First-principles data

When intermetallic Nb₂V₅Mo₄ (P1̄) is calculated with r2SCAN meta-GGA, the density of electronic states at ε_F is 0.98 per eV per atom.